Within r2SCAN, LiCu2P2 (lithium copper phosphide) (space group #139) (remark: metallic, and in good metals electrons carry most of the heat) is found to have an electronic thermal conductivity by Wiedemann Franz at 300 K of 73 W/(m K), a bulk over shear modulus of 2.45, a longitudinal sound speed of 5.78 km/s, a transverse sound speed of 2.97 km/s, a mean sound speed of 3.33 km/s, a Debye temperature of 410 K and a minimum lattice thermal conductivity of 1.1 W/(m K).
HfRuRhIn intermetallic (space group #216) was studied in r2SCAN (remark: metallic, and in good metals electrons carry most of the heat), where its electronic thermal conductivity by Wiedemann Franz at 300 K (PBEsol) equals 75 W/(m K), its bulk over shear modulus equals 1.93, its longitudinal sound speed equals 5.19 km/s, its transverse sound speed equals 2.88 km/s, its mean sound speed equals 3.20 km/s, its Debye temperature equals 375 K and its minimum lattice thermal conductivity equals 0.94 W/(m K).
CaZn2GaSi (calcium zinc gallium silicide) (space group #119) was studied in r2SCAN (remark: metallic, and in good metals electrons carry most of the heat), where its electronic thermal conductivity by Wiedemann Franz at 300 K equals 47 W/(m K), its bulk over shear modulus equals 1.96, its longitudinal sound speed equals 4.88 km/s, its transverse sound speed equals 2.69 km/s, its mean sound speed equals 3.00 km/s, its Debye temperature equals 339 K and its minimum lattice thermal conductivity equals 0.82 W/(m K).
TbPdTl intermetallic (space group #189) was studied in r2SCAN (remark: metallic, and in good metals electrons carry most of the heat), where its electronic thermal conductivity by Wiedemann Franz at 300 K equals 14 W/(m K), its bulk over shear modulus equals 3.11, its longitudinal sound speed equals 3.36 km/s, its transverse sound speed equals 1.60 km/s, its mean sound speed equals 1.79 km/s, its Debye temperature equals 190 K and its minimum lattice thermal conductivity equals 0.46 W/(m K).
TiNbP (titanium niobium phosphide) (space group #62) was studied in r2SCAN (remark: metallic, and in good metals electrons carry most of the heat), where its electronic thermal conductivity by Wiedemann Franz at 300 K equals 21 W/(m K), its bulk over shear modulus equals 1.78, its longitudinal sound speed equals 7.22 km/s, its transverse sound speed equals 4.09 km/s, its mean sound speed equals 4.55 km/s, its Debye temperature equals 544 K and its minimum lattice thermal conductivity equals 1.4 W/(m K).
ordered TiGe1.5Si0.5 (space group #51) was studied in r2SCAN (remark: metallic, and in good metals electrons carry most of the heat), where its electronic thermal conductivity by Wiedemann Franz at 300 K equals 31 W/(m K), its bulk over shear modulus equals 1.38, its longitudinal sound speed equals 6.25 km/s, its transverse sound speed equals 3.80 km/s, its mean sound speed equals 4.20 km/s, its Debye temperature equals 500 K and its minimum lattice thermal conductivity equals 1.2 W/(m K).
NaAuIn2 intermetallic (space group #63) was studied in r2SCAN (remark: metallic, and in good metals electrons carry most of the heat), where its electronic thermal conductivity by Wiedemann Franz at 300 K equals 40 W/(m K), its bulk over shear modulus equals 2.30, its longitudinal sound speed equals 3.20 km/s, its transverse sound speed equals 1.68 km/s, its mean sound speed equals 1.88 km/s, its Debye temperature equals 196 K and its minimum lattice thermal conductivity equals 0.45 W/(m K).
CaPt3B (calcium platinum boride) (space group #99) was studied in r2SCAN (remark: metallic, and in good metals electrons carry most of the heat), where its electronic thermal conductivity by Wiedemann Franz at 300 K equals 39 W/(m K), its bulk over shear modulus equals 4.06, its longitudinal sound speed equals 4.11 km/s, its transverse sound speed equals 1.77 km/s, its mean sound speed equals 2.00 km/s, its Debye temperature equals 238 K and its minimum lattice thermal conductivity equals 0.68 W/(m K).
YNiAl4Ge2 (yttrium nickel aluminum germanide) (space group #166) was studied in r2SCAN (remark: metallic, and in good metals electrons carry most of the heat), where its electronic thermal conductivity by Wiedemann Franz at 300 K equals 48 W/(m K), its bulk over shear modulus equals 1.43, its longitudinal sound speed equals 6.37 km/s, its transverse sound speed equals 3.83 km/s, its mean sound speed equals 4.23 km/s, its Debye temperature equals 477 K and its minimum lattice thermal conductivity equals 1.1 W/(m K).
AgAu5Ga intermetallic (space group #123) was studied in r2SCAN (remark: metallic, and in good metals electrons carry most of the heat), where its electronic thermal conductivity by Wiedemann Franz at 300 K equals 96 W/(m K), its bulk over shear modulus equals 6.55, its longitudinal sound speed equals 3.16 km/s, its transverse sound speed equals 1.12 km/s, its mean sound speed equals 1.28 km/s, its Debye temperature equals 145 K and its minimum lattice thermal conductivity equals 0.44 W/(m K).
Within r2SCAN+rVV10, NbTe3 (niobium telluride) (space group #63) (remark: metallic, and in good metals electrons carry most of the heat) is found to have an electronic thermal conductivity by Wiedemann Franz at 300 K (r2SCAN) of 12 W/(m K), a bulk over shear modulus of 1.65, a longitudinal sound speed of 3.26 km/s, a transverse sound speed of 1.88 km/s, a mean sound speed of 2.09 km/s, a Debye temperature of 208 K and a minimum lattice thermal conductivity of 0.44 W/(m K).
Within r2SCAN, Y2Pt2In intermetallic (space group #127) (remark: metallic, and in good metals electrons carry most of the heat) is found to have an electronic thermal conductivity by Wiedemann Franz at 300 K of 21 W/(m K), a bulk over shear modulus of 2.80, a longitudinal sound speed of 3.91 km/s, a transverse sound speed of 1.92 km/s, a mean sound speed of 2.16 km/s, a Debye temperature of 229 K and a minimum lattice thermal conductivity of 0.55 W/(m K).